{"compound": "H|Ge1Si1|H at −3% strain with 21×10¹² electrons per cm²", "method": "VASP (PBE, rigid bands)", "Stark shift of the band gap [meV]": 62, "gate voltage [V]": 3.04, "CET [nm]": 1.63}
{"compound": "CsPd3Te2", "space_group": "R-3m", "method": "r2SCAN+rVV10", "formation energy from the elements [eV per atom]": 0.0}
{"compound": "CoRuP", "space_group": "Pnma", "method": "DFT (PBEsol)", "mean atomic volume [Å³ per atom]": 11}
{"compound": "monticellite (CaMgSiO4)", "space_group": "Pnma", "system": "site: Mg", "method": "an estimate of Eu²⁺'s light (r2SCAN+U ΔSCF and a learned potential's force constants)", "estimated Eu²⁺ Stokes shift [eV]": 0.41, "estimated spectral width of the luminescence band of divalent europium at room temperature [meV]": 278}
{"compound": "CuS2", "space_group": "Pnnm", "method": "DFT (r2SCAN)", "formation energy from the elements [eV per atom]": -0.2}
{"compound": "C14 LuMg2", "space_group": "P63/mmc", "system": "interstitial H", "method": "DFT (r2SCAN)", "binding energy (BE) of one additional H atom [eV]": 0.51, "volume occupied by a single inserted H atom [Å³]": 0.9, "change in the cell's net magnetic moment due to a single hydrogen interstitial [μ_B]": 0.00}
{"compound": "Si: silicon with 1 B and 2 O added, and 2 Si removed, in charge state −1, structure 5d87f8", "method": "Our DFT code (PBEsol)", "ΔE vs. initial structure [eV]": -1.21}
{"compound": "SrEuBr2F2", "space_group": "P4mm", "method": "r2SCAN+rVV10", "{001} Wulff area fraction [%]": 49}
{"compound": "LiCaSb", "space_group": "Pnma", "method": "DFT (r2SCAN)", "mean atomic volume [Å³ per atom]": 25}
{"compound": "K4In2O3", "space_group": "C2/m", "method": "optB86b-vdW", "formation energy from the elements [eV per atom]": -1.3}
{"compound": "MgPt2Au", "space_group": "P4/nmm", "method": "DFT (r2SCAN)", "magnetic moment [μB/atom]": 0.0}
{"compound": "Cl|Si3|CN at −2% strain with 25×10¹² electrons per cm²", "method": "Quantum ESPRESSO (PBE, charged gate)", "Stark shift of the band gap [meV]": 4, "gate voltage [V]": 1.67, "CET [nm]": 1.48}